Simulation summary

r²SCAN+U and PBEsol+U gives Sr₆Co₃FeO₁₂ (C2) a high-frequency dielectric constant of 5.50, a vibrational part of the static dielectric constant of 12.0, a n of 2.35, a birefringence Δn of 0.447, a reflectivity below the band gap of 0.162 and an electronic polarisability of 41.1 Å³ per formula unit.

DFT-HSE06 predicts that lithium cyanamide (I4/mmm) has a high-frequency dielectric constant of 2.61, a n of 1.62, a birefringence Δn of 0.424, a reflectivity below the band gap of 0.056 and an electronic polarisability of 4.86 Å³ per formula unit.